crystal, symmetry, system, theory, remark, result
amorphous indium zinc oxide with an atomic In:Zn ratio of 2:1, -, "O atom (bonded to 3 In and 1 Zn; 3.04 Å from the defect) at interstitial H (charge -1; as H on metal; nearest metals Zn at 1.7 Å, In at 2.0 Å, Zn at 2.5 Å, In at 3.1 Å and In at 3.3 Å)", DFT-r2SCAN, such values missed their lab check; a learned potential made the glass; usually not the lowest form at this charge; includes a lasting rearrangement of the glass, quadrupole coupling C_Q of ¹⁷O 1.64 MHz; field-gradient asymmetry η 0.12
S-doped cubic BN (F-43m) with 1.56% of the N sites substituted (1.3×10²¹ cm⁻³), -, "periodic dopants in the neutral charge state, lattice vectors of the r2SCAN-relaxed undoped host, spin-orbit effects omitted", LAK on r²SCAN geometries, not checked against measurements, Fermi level above the conduction band edge (undoped host with as many electrons in jellium) 0.468 eV
cubic scandium(III) oxide, "Ia-3, cubic", "sulfur at an interstitial site, most stable configuration on the diffusion path", DFT-HSE06, a rival form or path lies close; not checked against measurements, "relaxation volume (charge +2, Fermi level at the valence band top) 15.8 Å³; relaxation volume (charge +2, Fermi level at the conduction band bottom) 18.4 Å³"
atomic Cl adsorbed on Si-terminated tetragonal WSi2(112) precovered with 9.6 CO per nm², -, 1.24 nm² cell, rev-vdW-DF2, the surface itself rearranges; the layer rearranges into a lower form than its reference; the layer has a lower arrangement that the search missed; the search may have missed a lower arrangement of the layer; may include a further rebuilding of the surface; the layer is metastable, shortest bond from adsorbate Cl to surface Si 2.10 Å
indium(III) phosphide, -, "interstitial lanthanum (La_{i}) diffusion, path: the lowest for long-range travel, charge +3", DFT-PBEsol, -, migration barrier 0.88 eV
4H-silicon carbide, -, "complex of scandium on the silicon site and fluorine on the carbon site, 4H polytype, charge +1, Cs symmetry, atom: the defect's F, with 2 Si and 1 Sc as neighbours", DFT-r2SCAN, -, "on-site force constant (stiffest axis, with all other atoms held) 11.9 eV/Å²; on-site force constant (middle axis, with all other atoms held) 5.41 eV/Å²; on-site force constant (softest axis, with all other atoms held) 3.86 eV/Å²"
Mg_2 cluster on monolayer MoTe2, -, "most stable cluster geometry obtained, surface reaction not included", r²SCAN+rVV10, this method missed its lab check, binding energy per atom against isolated adatoms (positive if bound) 0.19 eV; energy to detach one atom as an isolated adatom 0.39 eV; energy per atom relative to the bulk metal 1.28 eV; binding energy per atom against free atoms (positive if bound) 0.54 eV
tetragonal rutile stannic oxide, -, "cobalt on the tin site, charge state q = 0, spin S = 1/2, defect density 1×10²⁰ cm⁻³", PBEsol (partly with r²SCAN force constants) + T-matrix and Boltzmann transport, the same calculation in r2SCAN missed its lab check; leaves out scattering by the defect's spin or reorientation; sensitive to a small gap between the defect's levels, mean phonon-defect scattering rate (1.5 THz) 0.67 ns⁻¹; mean phonon-defect scattering rate (2 THz) 2.4 ns⁻¹; mean phonon-defect scattering rate (3 THz) 43 ns⁻¹; mean phonon-defect scattering rate (4 THz) 46 ns⁻¹; mean phonon-defect scattering rate (6 THz) 77 ns⁻¹; mean phonon-defect scattering rate (8 THz) 100 ns⁻¹